Calculated properties

monoclinic Sc3AsTe in P2_1/m, no. 11 by DFT (PBEsol) → energy of formation -1.1 eV per atom
monoclinic Na2Cu2CrTe4 in C2/m, no. 12 by HSE06 hybrid DFT (remark: doubtful: it includes the strain energy of another functional's geometry) → energy of formation -0.6 eV per atom
rhombohedral CuNbSe3 in R-3, no. 148 by r2SCAN meta-GGA → energy of formation -0.6 eV per atom
alpha-PbO2-type GeO2 by DFT (PBEsol) → energy of formation -1.8 eV per atom [experiment: GeO2 (phase not stated): formation enthalpy -580 kJ/mol (298 K)]
cubic ScRu2Bi in Fm-3m, no. 225 by rev-vdW-DF2 (remark: doubtful: it includes the strain energy of another functional's geometry) → energy of formation -0.3 eV per atom
monoclinic NbVC in C2/m, no. 12 by PET-OMAD-S (machine-learned potential) → energy of formation -0.5 eV per atom
tetragonal Ti4Cu3PtAl8 in I4/mmm, no. 139 by MACE-MPA-0 (machine-learned potential) (remark: doubtful: it relaxed to a cell whose proportions differ from the given one's by over 8%) → energy of formation -0.4 eV per atom
monoclinic Si3GeS4 in Cm, no. 8 by r2SCAN+D3(BJ)-ATM (remark: doubtful: it includes the strain energy of another functional's geometry) → energy of formation -0.5 eV per atom
cubic Y6Lu2O in Fm-3m, no. 225 by r2SCAN meta-GGA → energy of formation -0.6 eV per atom
WMo4Ge10 in Fmmm by HSE06 hybrid DFT (remark: doubtful: it includes the strain energy of another functional's geometry) → energy of formation -0.1 eV per atom
trigonal HfZrO2 in P321, no. 150 by SCAN+rVV10 → energy of formation -3.0 eV per atom
tetragonal TiMoC in I4_1md, no. 109 by HSE06 hybrid DFT (remark: doubtful: it includes the strain energy of another functional's geometry) → energy of formation -0.5 eV per atom
monoclinic Ba4Sn3Ge9 in Cm, no. 8 by MACE-MPA-0 (machine-learned potential) → energy of formation -0.3 eV per atom
tetragonal Sc5RhIn4 in P4/mmm, no. 123 by r2SCAN meta-GGA → energy of formation -0.7 eV per atom
monoclinic In2Ga2S3Se in Cm, no. 8 by DFT-LDA (remark: doubtful: it includes the strain energy of another functional's geometry) → energy of formation -0.6 eV per atom
tetragonal TaRh in P4/mmm, no. 123 by r2SCAN meta-GGA → energy of formation -0.5 eV per atom
Al4Si4TeSe3 in Pm by rev-vdW-DF2 → energy of formation -0.4 eV per atom
Y2Sb in I4/mmm by SevenNet-0 (machine-learned potential) → energy of formation -0.9 eV per atom
orthorhombic CdSnSCl2 in Cmcm, no. 63 by rVV10 → energy of formation -1.1 eV per atom
monoclinic Nb2VS6 in Cm, no. 8 by HSE06+D3(BJ) → energy of formation -1.2 eV per atom
tetragonal TlAlPo2 in I4/mcm, no. 140 by HSE06 hybrid DFT → energy of formation -0.4 eV per atom
tetragonal YRh2Zn4 in P4_2/mnm, no. 136 by SOGGA (remark: doubtful: it includes the strain energy of another functional's geometry) → energy of formation -0.4 eV per atom
rhombohedral ScPt2Zn2Ga2 in R-3m, no. 166 by PET-MAD-S 1.6 (machine-learned potential) → energy of formation -0.7 eV per atom
cubic Sc2Ni2Se7 in Fd-3m, no. 227 by DFT (PBEsol) → energy of formation -0.8 eV per atom